With DFT-r2SCAN, we obtain for Ba1 Ge3 Ir1 in I4mm a volume of 21.3 Å³/atom. Calculations on Ga1 K3 Sn3 Sr1 in Cc with DFT-r2SCAN yield a volume of 35.9 Å³/atom. With DFT-r2SCAN, we obtain for Ge1 Ni1 Te1 in P21/c (spin polarization neglected) a volume of 19.1 Å³/atom. Calculations on H4 Mn1 O4 Rb1 in P-1 with r²SCAN+U+rVV10 yield a volume of 11.2 Å³/atom.